Formula; Case; Theory; Remark; ¹⁷O Fermi contact term [MHz]; Smallest-magnitude principal component of the oxygen-17 hyperfine interaction [MHz]; Oxygen-17 principal hyperfine parameter A of intermediate magnitude [MHz]; Largest-magnitude principal value of the ¹⁷O hyperfine tensor [MHz]
amorphous InGaZnO₄ generated with a cooling rate of 3 K/ps; "O atom (neighbours Ga at 1.95 Å (which has 4 O), Zn at 1.98 Å (4 O), Ga at 2.06 Å (5 O), Zn at 2.11 Å (4 O); H at 2.26 Å; 2.26 Å from the defect) at interstitial H (charge 0; as H on metal; nearest metals Zn at 1.8 Å, Ga at 2.1 Å, Ga at 2.4 Å, Ga at 2.6 Å and Ga at 3.3 Å)"; LAK on r²SCAN geometries; "a learned potential made the glass; the structure isn't a minimum in HSE06; this form is never the stable one in HSE06"; -52.0; -27.0; -27.0; -102